{"compound": "BaPdZn2", "space_group": "Cmcm", "system": "(001) surface, 3.8 Å film", "method": "HSE", "N(E) within ~0.2 eV of E_F [states/eV per atom]": 0.202}